Computed values

theta-Al$_{2}$O$_{3}$ (+3.6% uniaxial deformation along [100]) was studied in HSE06, where its calculated E$_{g}$ equals 6.5 eV. When unstrained Al2O3 (θ, C2/m) is measured, the band gap is 7.4 eV.
Cu$_{2}$S$_{4}$SnZn in Pm was studied in HSE12s, where its calculated E$_{g}$ equals 0.5 eV.
Cu$_{2}$NaS$_{4}$V in P$\bar{4}$2m (+2.4% uniaxial deformation along [110]) was studied in TM, where its CBM effective mass equals 2.97 m_e.
Pt$_{2}$S$_{2}$Se$_{4}$Ti in P$\bar{3}$m1 was studied in vdW-DF3-opt2, where its calculated E$_{g}$ equals 0.0 eV.
Within r2SCAN, AlCoNiTi in P4$_{2}$/mmc is found to have a density of states within about 0.4 eV of the Fermi energy of 0.750 states/eV per atom.
ordered TaPtAl$_{0.5}$In$_{0.5}$ in P$\bar{4}$m2 was studied in PBEsol (remark: doubtful), where its static dielectric constant κ equals 29.
Within PBEsol, Ni7Cu2 in P-62m is found to have a formation enthalpy of 0.1 eV/atom.
ordered LiMg$_{0.5}$Hg$_{0.5}$N in R3m was studied in PET-OMat-S (machine-learned potential), where its volume equals 12 Å^3/atom.